First-principles data

the reaction SiN(CH3)2* → N(CH3)2* + Si* on Mo(111) by harmonic transition-state theory on r²SCAN+rVV10//rev-vdW-DF2 (remark: the same calculation in rev-vdW-DF2 missed its lab check on barriers) -> base-10 logarithm of the forward reaction rate constant in s⁻¹ at 200 °C 9.2, base-10 logarithm of the forward reaction rate constant in s⁻¹ at 300 °C 9.9, base-10 logarithm of the forward reaction rate constant in s⁻¹ at 400 °C 10.5, log10(k<sub>rev</sub>/s⁻¹) at 300 °C, per site at unit coverages 4.7
dissociation step *CCHOH → *CHC + *OH on the (0001) facet of Ru by harmonic transition-state theory on r²SCAN+rVV10//rev-vdW-DF2 (remark: the same calculation in rev-vdW-DF2 missed its lab check on barriers) -> base-10 logarithm of the forward reaction rate constant in s⁻¹ at 200 °C 6.7, base-10 logarithm of the forward reaction rate constant in s⁻¹ at 300 °C 7.8, base-10 logarithm of the forward reaction rate constant in s⁻¹ at 400 °C 8.6, log10(k<sub>rev</sub>/s⁻¹) at 300 °C, per site at unit coverages 0.9
*AlH(CH<sub>3</sub>)<sub>2</sub> + *TaI<sub>5</sub> → *AlH(CH<sub>3</sub>)<sub>2</sub>I + *TaI<sub>4</sub> on Al-terminated Al<sub>3</sub>Ta(110) by harmonic transition-state theory on optB88-vdW//rev-vdW-DF2 (remark: the same calculation in rev-vdW-DF2 missed its lab check on barriers; only an estimate, as no saddle converged) -> base-10 logarithm of the per-site forward rate constant in s⁻¹ at 200 °C and unit coverages 5.7, base-10 logarithm of the per-site forward rate constant in s⁻¹ at 300 °C and unit coverages 6.9, base-10 logarithm of the per-site forward rate constant in s⁻¹ at 400 °C and unit coverages 7.7, log10(k<sub>rev</sub>/s⁻¹) at 300 °C, per site at unit coverages -3.9
dissociation of adsorbed CCCH<sub>2</sub>O into adsorbed CCCHO and H on Cu(111) by harmonic transition-state theory on RPBE//rev-vdW-DF2 -> base-10 logarithm of the forward reaction rate constant in s⁻¹ at 200 °C 3.1, base-10 logarithm of the forward reaction rate constant in s⁻¹ at 300 °C 4.9, base-10 logarithm of the forward reaction rate constant in s⁻¹ at 400 °C 6.2, log10(k<sub>rev</sub>/s⁻¹) at 300 °C, per site at unit coverages 3.7
the reaction Rh(CH2CHCHCH2)* → Rh* + CH2CHCHCH2* on Rh(211) by harmonic transition-state theory on optB88-vdW//rev-vdW-DF2 (remark: the same calculation in rev-vdW-DF2 missed its lab check on barriers; the saddle is mainly another motion than the bond's breaking) -> base-10 logarithm of the forward reaction rate constant in s⁻¹ at 200 °C 8.6, base-10 logarithm of the forward reaction rate constant in s⁻¹ at 300 °C 9.3, base-10 logarithm of the forward reaction rate constant in s⁻¹ at 400 °C 9.8, log10(k<sub>rev</sub>/s⁻¹) at 300 °C, per site at unit coverages 8.8
the reaction W(N(CH3)2)2* + O* → W(CH3NCH2)(N(CH3)2)* + OH* on W(110) by harmonic transition-state theory on optB88-vdW//rev-vdW-DF2 (remark: the same calculation in rev-vdW-DF2 missed its lab check on barriers) -> base-10 logarithm of the per-site forward rate constant in s⁻¹ at 200 °C and unit coverages -5.8, base-10 logarithm of the per-site forward rate constant in s⁻¹ at 300 °C and unit coverages -2.6, base-10 logarithm of the per-site forward rate constant in s⁻¹ at 400 °C and unit coverages -0.3, log10(k<sub>rev</sub>/s⁻¹) at 300 °C, per site at unit coverages 3.4
C6* chain scission to 2 CCC* on Ir(211), chain-C6: a chain of bare carbon atoms by harmonic transition-state theory on optB88-vdW//rev-vdW-DF2 (remark: the same calculation in rev-vdW-DF2 missed its lab check on barriers; a much lower path may exist) -> base-10 logarithm of the forward reaction rate constant in s⁻¹ at 200 °C -4.7, base-10 logarithm of the forward reaction rate constant in s⁻¹ at 300 °C -1.4, base-10 logarithm of the forward reaction rate constant in s⁻¹ at 400 °C 0.9, log10(k<sub>rev</sub>/s⁻¹) at 300 °C, per site at unit coverages -5.6
the reaction WCl6* + SiCl3* → WCl5* + SiCl4* on Si-terminated tetragonal WSi2(112) by harmonic transition-state theory on r²SCAN+rVV10//rev-vdW-DF2 (remark: the same calculation in rev-vdW-DF2 missed its lab check on barriers; a lower path, on which other bonds change too, may exist; a much lower path may exist; DFT didn't follow the whole path; further bonds break past the saddle) -> base-10 logarithm of the per-site forward rate constant in s⁻¹ at 200 °C and unit coverages -17.9, base-10 logarithm of the per-site forward rate constant in s⁻¹ at 300 °C and unit coverages -12.7, base-10 logarithm of the per-site forward rate constant in s⁻¹ at 400 °C and unit coverages -9.0, log10(k<sub>rev</sub>/s⁻¹) at 300 °C, per site at unit coverages -12.1
elementary step SiBr<sub>2</sub>Cl<sub>2</sub>* → SiBrCl<sub>2</sub>* + Br* on Si-terminated MoSi<sub>2</sub>(10-11) (hexagonal phase) by harmonic transition-state theory on RPBE//rev-vdW-DF2 (remark: the surface itself rearranges; the reactant is unbound in this method, so this means little) -> base-10 logarithm of the forward reaction rate constant in s⁻¹ at 200 °C 2.8, base-10 logarithm of the forward reaction rate constant in s⁻¹ at 300 °C 4.5, base-10 logarithm of the forward reaction rate constant in s⁻¹ at 400 °C 5.8
MoO<sub>2</sub>Cl<sub>2</sub>* → MoOCl<sub>2</sub>* + O* on the Si-terminated Mo<sub>5</sub>Si<sub>3</sub>(110) surface by harmonic transition-state theory on rev-vdW-DF2 (remark: this method missed its lab check on barriers; the saddle has no imaginary mode on a rigid slab; the barrier may be too low, as DFT didn't follow the whole path; it probably has a faster way to split) -> base-10 logarithm of the forward reaction rate constant in s⁻¹ at 200 °C 10.5, base-10 logarithm of the forward reaction rate constant in s⁻¹ at 300 °C 10.9, base-10 logarithm of the forward reaction rate constant in s⁻¹ at 400 °C 11.2, log10(k<sub>rev</sub>/s⁻¹) at 300 °C, per site at unit coverages 2.1, log10 of the probability of reaction per surface impingement from the gas at 300 °C 0.0
reaction N2* → 2 N* on Si-terminated CoSi2(111) precovered with 16.1 Si per nm², lateral cell area: 1.12 nm² by harmonic transition-state theory on rev-vdW-DF2 (remark: this method missed its lab check on clean surfaces' barriers; the surface itself rearranges) -> base-10 logarithm of the forward reaction rate constant in s⁻¹ at 200 °C -7.3, base-10 logarithm of the forward reaction rate constant in s⁻¹ at 300 °C -4.5, base-10 logarithm of the forward reaction rate constant in s⁻¹ at 400 °C -2.5, log10 of the probability of reaction per surface impingement from the gas at 300 °C -16.9
elementary step Rh(CH<sub>2</sub>CHCH<sub>2</sub>)<sub>2</sub>* → Rh(CH<sub>2</sub>CHCH<sub>2</sub>)(CH<sub>2</sub>CHCH)* + H* on the Si-terminated (011) surface of MnP-type RhSi (axes b < a < c) by harmonic transition-state theory on rev-vdW-DF2 (remark: this method missed its lab check on barriers) -> base-10 logarithm of the forward reaction rate constant in s⁻¹ at 200 °C 6.2, base-10 logarithm of the forward reaction rate constant in s⁻¹ at 300 °C 7.3, base-10 logarithm of the forward reaction rate constant in s⁻¹ at 400 °C 8.1, log10(k<sub>rev</sub>/s⁻¹) at 300 °C, per site at unit coverages 5.6